1. CdZn3Sb8O16 (C2): r2SCAN+rVV10 with the gap of HSE06, with independent particles Im(ñ) of the film at 193 nm 1.22, index of refraction of the film at 193 nm 2.12